Calculated properties

MACE-MPA-0+D3(BJ) (machine-learned potential) gives a sheet of HfSn2S6 (C2/m) (1 layer) a cleavage energy of 0.4 J/m².